formula; space group; case; theory; remark; result
CuH3NCl; I213; neutral N vacancy (V_N), relative to the pure elements, supercell of 48 atoms; r2SCAN+D3(BJ)-ATM; -; defect formation energy 4.30 eV
ε-titanium(II) oxide; -; -; PBEsol+DMFT; -; "largest lasting moment of a d shell in the paramagnet 0.069 μB; largest instantaneous moment of a d shell 1.477 μB"
BaSI; C2/m; -; HSE06; -; volume 37.5 Å³/atom
HfMoO4; I41/amd; -; PBEsol; -; "shear modulus (Hill average) 132.1 GPa; Young's modulus (Hill average) 342.1 GPa; elastic constant C11 570.0 GPa; elastic constant C12 126.7 GPa; elastic constant C13 135.6 GPa; elastic constant C33 560.3 GPa"
CuFeSb; -; (100)-oriented slab, thickness ≈ 8 Å, Au substituted for the outermost Cu; PBEsol; -; work function 4.67 eV
CrPO5; Cc; neutral P antisite on the Cr site (P_Cr), relative to the pure elements, supercell of 28 atoms; WC; doubtful: it includes the strain energy of another functional's geometry; defect formation energy 1.48 eV
ordered In0.5Ga0.5Bi; I-42d; -; PET-MAD-S 1.6 (machine-learned potential); -; energy of formation -0.06 eV/atom
Sr2Ni5PdSn; Cm; -; r2SCAN; -; energy of formation -0.07 eV/atom
Li2PbGeCl6; R3; Zn incorporated on the Li sublattice (Zn_Li) (site 1 of 2), on 1 of 6 sublattice sites; r2SCAN; -; "lattice constant a 6.848 Å; lattice constant c 18.10 Å; mean distance from the doped site to its 6 nearest neighbours 2.524 Å; change in volume per atom -1.362 %"
Sc2Cu3Ga; R-3m; -; LDA; -; density of states within about 0.4 eV of the Fermi level 0.884 states/eV per atom
Sr2ZnTeO6; C2/m; Ag substituting for Zn, 1 in 4; SevenNet-0+D3(BJ) (machine-learned potential); -; substitution energy 3.38 eV
La3Y2GaSe4; Cm; -; PBEsol; -; "mean distance from La to its 6 nearest neighbours 2.994 Å; mean distance from Y to its 6 nearest neighbours 2.930 Å"
NbW; Fd-3m; (111) surface, 7.4 Å film; HSE06; -; density of states within about 0.2 eV of the Fermi level 0.848 states/eV per atom
K3Cl2I(11-20); P-3m1; d_slab = 4.6 Å; r2SCAN+D3(BJ); -; electron affinity 1.12 eV
TaRh3(0001); P63/mmc; d_slab = 4.4 Å; optB88-vdW; -; density of states within about 0.2 eV of the Fermi level 1.099 states/eV per atom
ScZrNi2; Fm-3m; -; PBEsol; -; "elastic constant C44 45.64 GPa; Poisson's ratio (Hill average) 0.360; longitudinal speed of sound in a polycrystal 5.336 km/s; transverse speed of sound in a polycrystal 2.495 km/s; elastic Debye temperature 335.0 K"